| Crystal | System | Theory | Remark | Result |
|---|---|---|---|---|
| bis(1-dimethylamino-2-methyl-2-propoxo)tin adsorbed on α-cristobalite SiO2(101) with 4.9 single silanols per nm² | coverage 0.61 per nm², intact | r2SCAN+rVV10 | partly dissociated, with a bond stretched by over 18% | deformation energy of the surface 0.48 eV; deformation energy of the adsorbate 0.60 eV; interaction energy of the deformed adsorbate and surface -2.49 eV; nonlocal dispersion term of the adsorption energy -0.66 eV |
| SiHMe3 adsorbed on Si(100)-(2×1), with one H on each dimer atom | intact molecule, surface coverage 0.85 nm^-2 | r2SCAN+rVV10 | - | deformation energy of the surface 0.00 eV; deformation energy of the adsorbate 0.00 eV; interaction energy of the deformed adsorbate and surface -0.30 eV; nonlocal dispersion term of the adsorption energy -0.23 eV |
| N2H4 on a-Si3N4 with 4.3 NH2 and 4.3 NH per nm² | intact molecule, surface coverage 0.86 nm^-2 | r2SCAN+rVV10 | one small patch, and a learned potential made the glass; the surface is metastable, as it has a lower form | deformation energy of the surface 0.65 eV; deformation energy of the adsorbate 0.02 eV; interaction energy of the deformed adsorbate and surface -1.56 eV; nonlocal dispersion term of the adsorption energy -0.23 eV; zero-point energy change on adsorption 0.11 eV; highest harmonic wavenumber of the adsorbate 3514 cm-1 |
| SiH3(NMe2) adsorbed on aminated monoclinic HfO2(001), with 3.8 bridging NH2 and 3.8 bridging OH per nm² | intact molecule, surface coverage 0.95 nm^-2 | r2SCAN+rVV10 | the surface is metastable, as it has a lower form | deformation energy of the surface 0.05 eV; deformation energy of the adsorbate 0.02 eV; interaction energy of the deformed adsorbate and surface -0.66 eV; nonlocal dispersion term of the adsorption energy -0.34 eV |
| H2O on a fluorinated monoclinic ZrO2(001) slab with 7.5 F in bridging sites per nm² | intact molecule, surface coverage 0.93 nm^-2 | r2SCAN+rVV10 | - | deformation energy of the surface 0.22 eV; deformation energy of the adsorbate 0.03 eV; interaction energy of the deformed adsorbate and surface -1.50 eV; nonlocal dispersion term of the adsorption energy -0.14 eV; zero-point energy change on adsorption 0.12 eV; highest harmonic wavenumber of the adsorbate 3818 cm-1 |
| NH2/Ge(100)-(2×1)-H (one H bonded to each dimer atom) | intact molecule, surface coverage 0.78 nm^-2 | r2SCAN+rVV10 | at best metastable, as a reacted form is lower in r2SCAN+rVV10; a bond of the surface opens | deformation energy of the surface 1.96 eV; deformation energy of the adsorbate 0.02 eV; interaction energy of the deformed adsorbate and surface -3.26 eV; nonlocal dispersion term of the adsorption energy -0.12 eV; zero-point energy change on adsorption 0.17 eV; highest harmonic wavenumber of the adsorbate 3562 cm-1 |
| HCOOH/TiN(100) adsorption system with a bare substrate | intact molecule, surface coverage 0.86 nm^-2 | r2SCAN+rVV10 | the program warned about an electronic state; at best metastable, as a reacted form is lower in r2SCAN+rVV10 | deformation energy of the surface 0.16 eV; deformation energy of the adsorbate 0.42 eV; interaction energy of the deformed adsorbate and surface -1.75 eV; nonlocal dispersion term of the adsorption energy -0.22 eV; zero-point energy change on adsorption -0.05 eV; highest harmonic wavenumber of the adsorbate 3040 cm-1 |
| trisilylamine adsorbed on 4H-SiC(0001), with one H on each top Si atom | intact molecule, surface coverage 1.02 nm^-2 | r2SCAN+rVV10 | - | deformation energy of the surface 0.00 eV; deformation energy of the adsorbate 0.05 eV; interaction energy of the deformed adsorbate and surface -0.37 eV; nonlocal dispersion term of the adsorption energy -0.31 eV |
| BiPh3 adsorbed on hydroxylated α-Al2O3(0001), with 15.3 bridging OH per nm² | intact molecule, surface coverage 0.73 nm^-2 | r2SCAN+rVV10 | - | deformation energy of the surface 0.04 eV; deformation energy of the adsorbate 0.06 eV; interaction energy of the deformed adsorbate and surface -1.18 eV; nonlocal dispersion term of the adsorption energy -0.78 eV |
| AlMe2Cl adsorbed on bare tetragonal W2N(001), of the β-Mo2N type | intact molecule, surface coverage 0.68 nm^-2 | r2SCAN+rVV10 | the surface is metastable, as it has a lower form | deformation energy of the surface 0.46 eV; deformation energy of the adsorbate 4.39 eV; interaction energy of the deformed adsorbate and surface -8.06 eV; nonlocal dispersion term of the adsorption energy -0.64 eV |
| HBr adsorbed on amorphous Si2N2O with 1.7 NH2, 3.4 OH and 3.4 NH per nm² | coverage 0.85 per nm², intact | r2SCAN+rVV10 | one small patch, and a learned potential made the glass; the surface is metastable, as it has a lower form; at best metastable, as a reacted form is lower in r2SCAN+rVV10 | deformation energy of the surface 0.08 eV; deformation energy of the adsorbate 0.07 eV; interaction energy of the deformed adsorbate and surface -0.66 eV; nonlocal dispersion term of the adsorption energy -0.16 eV; zero-point energy change on adsorption 0.04 eV; highest harmonic wavenumber of the adsorbate 1780 cm-1 |
| TiI4 adsorbed on bare Rh(111) | coverage 1.01 per nm², intact | r2SCAN+rVV10 | partly dissociated, with a bond stretched by over 18%; at best metastable, as a reacted form is lower in r2SCAN+rVV10 | deformation energy of the surface 0.26 eV; deformation energy of the adsorbate 4.77 eV; interaction energy of the deformed adsorbate and surface -10.95 eV; nonlocal dispersion term of the adsorption energy -1.34 eV; zero-point energy change on adsorption 0.00 eV; highest harmonic wavenumber of the adsorbate 308 cm-1 |
| aniline adsorbed on a free monolayer of h-BN | coverage 0.74 per nm², intact | r2SCAN+rVV10 | - | deformation energy of the surface 0.01 eV; deformation energy of the adsorbate 0.00 eV; interaction energy of the deformed adsorbate and surface -0.58 eV; nonlocal dispersion term of the adsorption energy -0.34 eV |
| atomic H adsorbed on bare cubic TaN(100), distorted | adsorbate density 0.65 nm^-2 | r2SCAN+rVV10 | distant slab atoms move, so it may depend on the cell's size; the thin slab distorts; the surface is metastable, as it has a lower form | deformation energy of the surface 0.35 eV; interaction energy of the deformed adsorbate and surface -3.24 eV; nonlocal dispersion term of the adsorption energy -0.02 eV; zero-point energy change on adsorption 0.19 eV; highest harmonic wavenumber of the adsorbate 1758 cm-1 |
| TiI4 on clean anatase TiO2(101) | intact molecule, surface coverage 0.86 nm^-2 | r2SCAN+rVV10 | - | deformation energy of the surface 1.17 eV; deformation energy of the adsorbate 1.35 eV; interaction energy of the deformed adsorbate and surface -4.31 eV; nonlocal dispersion term of the adsorption energy -0.71 eV; zero-point energy change on adsorption 0.02 eV; highest harmonic wavenumber of the adsorbate 337 cm-1 |
| SiMe3(NMe2) adsorbed on bare Si0.5Ge0.5(100), with buckled dimers (p(2×2)) | coverage 0.82 per nm², intact | r2SCAN+rVV10 | one random arrangement of the alloy | deformation energy of the surface 0.44 eV; deformation energy of the adsorbate 0.43 eV; interaction energy of the deformed adsorbate and surface -2.56 eV; nonlocal dispersion term of the adsorption energy -0.54 eV |